Q: What does TASK give for vacant O site near the junction of SiO2 with the (001) surface of Si (2-coordinated site (all Si) in amorphous SiO2, 5.4 Å away from interface 2) (remark: one site in one model; shallow levels aren't counted)?
A: The thermodynamically stable charge state across the entire band gap of Si is 0.00 e.